Simulation summary

| formula | symmetry | system | theory | remark | result | measured |
|---|---|---|---|---|---|---|
| GeTe₂ (germanium ditelluride) | I4̄2d | (100) facet | DFT (r2SCAN) | - | surface formation energy 0.3 J m⁻² | - |
| TlAsO₂ | Cc | - | r2SCAN+rVV10 | - | density 7.05 g/cm3; formation energy ΔE_cp relative to the most competing phases -11 meV atom⁻¹; cohesive energy per atom 3.95 eV atom⁻¹ | - |
| alpha-aluminum oxide | R3̄c | - | r2SCAN's bands fitted to HSE06's (with spin-orbit coupling) | - | band gap used in the calculation (HSE06 with spin-orbit coupling) 8.15 eV | - |
| Sc₅SiSe₅ | Cm | - | DFT (r2SCAN) | - | reflectivity difference ΔR between polarisations at λ = 555 nm 11 points | - |
| scrutinyite-type tin dioxide | - | - | r2SCAN+rVV10 | - | net magnetic moment μ 0.0 Bohr magnetons per atom | - |
| Ca4RhIn | P-1 | - | DFT (r2SCAN) | - | modulus of elasticity in shear 10 GPa; elastic modulus (E) 27 GPa | - |
| stannite Cu₂CdSiTe₄ | I4̄2m | - | hybrid DFT (HSE06) | - | frequency of the highest optical mode at Γ calculated with the HSE06 hybrid functional, neglecting LO–TO splitting 368 cm-1; maximum IR mode intensity calculated with HSE06 389 km/mol per formula unit; total IR intensity per unit volume (HSE06) 4.23 km/mol per Å³; fraction of the total IR intensity in the strongest line (HSE06) 41 %; position of the strongest IR peak (HSE06) 336 cm-1 | - |
| VRh₄Pt₄ | I4/mmm | - | DFT (r2SCAN) | - | density 16.08 g/cm3; formation energy ΔE_cp relative to the most competing phases -38 meV atom⁻¹; cohesive energy per atom 5.77 eV atom⁻¹; electronic DOS g(E_F) 0.76 per eV per atom | - |
| Sr₃Ga₂P₄ (101) surface | C2/c | - | DFT (r2SCAN) | - | ionization energy 3.9 eV | - |
| La₂Si₃ | Imm2 | - | r2SCAN+rVV10 | - | heat of formation -0.7 eV atom⁻¹ | - |
| Sc₅O₇ (001) surface | C2/m | - | DFT-PBEsol | - | surface formation energy 1.2 J m⁻² | - |
| CuHg2AlS4 | I-4 | - | DFT (r2SCAN) | - | net magnetic moment μ 0.0 Bohr magnetons per atom | - |
| wadsleyite (magnesium orthosilicate) | Imma | - | hybrid DFT (HSE06) | - | theoretical direct band gap 6.64 eV | Mg2SiO4 (forsterite, Pnma): optical gap = 7.5 eV (single crystal, onset of absorption, possibly excitonic, band gap may be higher, optical transmission) |
| CdIn₂GeP₄ | I4̄2m | - | r2SCAN+rVV10 | - | mean atomic volume 24 A^3/atom | - |
| Sc3GaTi2O10 | P21 | - | Meep, on r2SCAN+U with the gap of HSE06 | - | ER of the wire-grid polarizer (WGP) at 248 nm 8.2 dB; pass-axis transmittance of the wire grid at 248 nm 73 % | - |
| BaPtBi | P6̄m2 | - | r2SCAN+rVV10 | - | net magnetic moment μ 0.0 Bohr magnetons per atom | - |
| SrAl₄O₇ (strontium dialuminate) | C2/c | temperature: 300 | hybrid DFT (HSE06) | - | κ_L along the highest-κ_L direction (BTE, HSE06, 300 K) 10.55 W/m-K; Tr(κ_L)/3 of the isotope-pure crystal at 300 K from the phonon Boltzmann equation with HSE06 8.19 W/m-K; HSE06-BTE ratio of four-phonon to total scattering for heat-conducting modes at T = 300 K 5.6 %; phonon mean free path at which the normalized cumulative κ_L reaches 0.5 (BTE with HSE06, T = 300 K) 50.7 nm; a-axis lattice thermal conductivity at 300 K (BTE, HSE06) 6.90 W/m-K; b-axis lattice thermal conductivity at 300 K (HSE06, phonon BTE) 7.09 W/m-K | - |
| LiTl₃Mo₂O₈ | P6₃mc | - | G0W0 with the Bethe-Salpeter equation (from r2SCAN) | - | theoretical optical energy gap from BSE on top of G0W0 4.51 eV; lowest direct exciton energy (G0W0+BSE) 4.60 eV; theoretical E_b of the optical-gap exciton 1.27 eV | - |
| Y2Ni12P7 | P-6 | - | r2SCAN+rVV10 | - | density 7.18 g/cm3; formation energy ΔE_cp relative to the most competing phases -15 meV atom⁻¹; cohesive energy per atom 5.23 eV atom⁻¹; electronic DOS g(E_F) 0.47 per eV per atom | - |
| Ca₃Al₂O₆ (tricalcium aluminate) | R3c | (011̄2) facet | DFT (r2SCAN) | perhaps lowered by a distortion | surface formation energy 1.6 J m⁻² | - |
| CdSnAsP | I2₁2₁2₁ | - | r2SCAN with independent particles and HSE06's gap, where absorption reaches 1 per μm | - | optical absorption edge taken at α = 1 μm⁻¹ 0.85 eV | - |
| A15 Mo₃Ge | - | - | DFT (r2SCAN) | - | median-to-maximum ratio of the plasma frequencies along the three principal axes 1; solar absorptance α_s (flat surface) 38 %; daylight transmittance at a film thickness of 200 nm 0.00 %; −ε_1/ε_2 at 555 nm 0.00; spectral reflectance at 555 nm 58 %; reflectivity difference ΔR between polarisations at λ = 555 nm 0 points | - |
| Sr₂CaSn₂N₂ | P2₁/m | - | DFT-PBEsol | - | electron-phonon-coupling-weighted log-average phonon energy 11.5 meV; λ_ep⟨(ħω)²⟩ 115 meV² | - |
| RuAsTe | P21/c | - | r2SCAN+rVV10 | - | incompressibility 137 GPa | - |